DFT results

- PdCd<sub>3</sub> (Pm-3m, no. 221): MACE-MPA-0 (machine-learned potential) polycrystalline longitudinal sound velocity 3.372 km s⁻¹, polycrystalline transverse sound velocity 1.559 km s⁻¹, Debye characteristic temperature from elastic data 194.9 K
- SnGeSi10 (Cm), -1.2% biaxial strain in the (001) plane: PBEsol energy relative to the unstrained structure 3.671 meV/atom, ⟨σ<sub>∥</sub>⟩ (tension positive) -2.284 GPa